First-principles data

At the MACE-MPA-0 (machine-learned potential) level, Al₅As₂P₂Sb (Imm2, orthorhombic) shows a formation energy per atom of -0.46 eV atom⁻¹.
According to MACE-MPA-0 (machine-learned potential), Au3Cu2 (I4/mmm) has a formation energy per atom of -0.04 eV atom⁻¹.
According to hybrid DFT (HSE06), Sb₃Te₂Se₂ (C2/m, monoclinic) has a formation energy per atom of -0.10 eV atom⁻¹.
At the WC level, Y₄Co₂NiGa (Pmm2, orthorhombic) (remark: doubtful: it includes the strain energy of another functional's geometry) shows a formation energy per atom of -0.34 eV atom⁻¹.